First-principles data

We ran CHGNet 0.3.0 (machine-learned potential) on ordered Ge₀.₅₆₂₅Si₀.₄₃₇₅ (space group Pm) (-1.2% (100) biaxial strain) and found that its energy relative to the unstrained cell is 1.196 meV/atom and its mean in-plane stress, positive in tension is -0.711 GPa.

When TiWRuAl₂ (space group I4mm) (ε_[100] = +2%, uniaxial) is calculated with DFT-PBEsol (remark: doubtful), the energy relative to the unstrained cell is 1.734 meV/atom.

We ran SevenNet-l3i5 (machine-learned potential) on ordered Sn₀.₂₅Si₀.₂₅Ge₀.₅ (space group R3m) (+3% (0001) biaxial strain) and found that its energy relative to the unstrained cell is 14.60 meV/atom and its mean in-plane stress, positive in tension is 2.955 GPa.

When MnMoCN (space group P-6m2) (+3.38% shear strain between [0001] and [1-100]) is calculated with SevenNet-0 (machine-learned potential), the energy relative to the unstrained cell is -1.575 meV/atom and the shear stress is 0.073 GPa.

We ran DFT-r2SCAN on In3Sn (space group Cmmm) (-0.75% biaxial strain in the (010) plane) (remark: doubtful) and found that its energy relative to the unstrained cell is 0.866 meV/atom.

When ordered Zr₀.₅Ti₀.₅TaSi₂ (space group Pmm2) (ε_[010] = +0.75%, uniaxial) is calculated with MACE-MPA-0 (machine-learned potential), the energy relative to the unstrained cell is 0.352 meV/atom and the uniaxial stress, positive in tension is 0.966 GPa.

We ran PET-OMat-S (machine-learned potential) on Fe₄Ni (space group Fmmm) (-1% (001) biaxial strain) and found that its energy relative to the unstrained cell is 2.129 meV/atom and its mean in-plane stress, positive in tension is -3.037 GPa.

We ran DFT-PBEsol on ordered In₀.₅Ga₀.₅Se (space group I222) (+1.2% (001) biaxial strain) and found that its energy relative to the unstrained cell is 1.354 meV/atom and its mean in-plane stress, positive in tension is 0.850 GPa.

When SnSi₅ (space group P3m1) (-1% (0001) biaxial strain) is calculated with GFN1-xTB (tight binding), the energy relative to the unstrained cell is 2.337 meV/atom and the mean in-plane stress, positive in tension is -1.567 GPa.

We ran PET-OMAD-S+D3(BJ) (machine-learned potential) on Ga₇P₄As₂Sb (space group R3m) (ε_[0001] = -0.75%, uniaxial) and found that its energy relative to the unstrained cell is 0.442 meV/atom and its uniaxial stress, positive in tension is -0.927 GPa.

When ordered WSe₁.₇₅Te₀.₂₅ (space group Pm) (+1.6% equibiaxial strain in (001), other strain components zero) is calculated with GFN1-xTB (tight binding), the energy relative to the unstrained cell is 5.718 meV/atom and the mean in-plane stress, positive in tension is 2.928 GPa.

We ran MACE-MPA-0 (machine-learned potential) on MoPt5 (space group Cm) (+2% biaxial strain in the (001) plane) and found that its energy relative to the unstrained cell is 8.071 meV/atom and its mean in-plane stress, positive in tension is 3.756 GPa.

We ran DFT-PBE on GaAl3O6 (space group R3) (-1% uniaxial strain along [0001]) and found that its energy relative to the unstrained cell is 1.143 meV/atom and its uniaxial stress, positive in tension is -3.734 GPa.

When ZB GaAs (+4.5% [110]/[001] shear strain) is calculated with GFN1-xTB (tight binding), the energy relative to the unstrained cell is 5.340 meV/atom and the shear stress is 1.630 GPa.

We ran DFT-PBEsol on Ge3Si3N8 (space group Pm) (+2.25% biaxial strain in the (001) plane, other dimensions held) (remark: doubtful) and found that its energy relative to the unstrained cell is 17.26 meV/atom.

When a sheet of VGe2As (+0.5% biaxial strain in its plane) is calculated with MACE-MPA-0 (machine-learned potential), the energy relative to the unstrained cell is 0.276 meV/atom and the mean in-plane stress, positive in tension is 0.264 N/m.

We ran HSE06+D3(BJ) on AgAu₂N (space group P4/mmm) (+0.5% (001) biaxial strain) (remark: doubtful: it includes the strain energy of another functional's geometry) and found that its energy relative to the unstrained cell is 1.140 meV/atom.

We ran GFN1-xTB (tight binding) on ordered CoNiGe₀.₅Si₁.₅ (space group Pm) (-4.5% equibiaxial strain in (100), other strain components zero) and found that its energy relative to the unstrained cell is 43.04 meV/atom and its mean in-plane stress, positive in tension is -13.37 GPa.

When a 2D sheet of ordered In₀.₅Ga₀.₅S (biaxial strain ε_∥ = +1%) is calculated with PET-MAD-S 1.6 (machine-learned potential), the energy relative to the unstrained cell is 1.749 meV/atom and the mean in-plane stress, positive in tension is 0.908 N/m.

When ordered In₀.₇₅Ga₀.₂₅Te₀.₅Se₀.₅ (space group C2) (ε_[001] = -0.8%, uniaxial) is calculated with DFT-PBEsol, the energy relative to the unstrained cell is 0.333 meV/atom and the uniaxial stress, positive in tension is -0.466 GPa.

We ran PET-MAD-S 1.6+D3(BJ) (machine-learned potential) on YSc2Al2N5 (space group R3m) (-3% biaxial strain in the (0001) plane, other dimensions held) and found that its energy relative to the unstrained cell is 34.81 meV/atom and its mean in-plane stress, positive in tension is -18.83 GPa.

When Ta3Ge4Si2 (space group C222) (+2% uniaxial strain along [001]) is calculated with PET-MAD-S 1.6 (machine-learned potential), the energy relative to the unstrained cell is 5.991 meV/atom and the uniaxial stress, positive in tension is 6.143 GPa.

When Ta₂VMoP₄ (space group Pm) (ε_[010] = -2%, uniaxial) is calculated with PET-OMAD-S (machine-learned potential), the energy relative to the unstrained cell is 3.405 meV/atom and the uniaxial stress, positive in tension is -3.702 GPa.

We ran PET-OMAD-S+D3(BJ) (machine-learned potential) on chalcopyrite ZnSnP₂ (space group I4̄2d) (+2.4% equibiaxial strain in (100), other strain components zero) and found that its energy relative to the unstrained cell is 12.28 meV/atom and its mean in-plane stress, positive in tension is 3.601 GPa.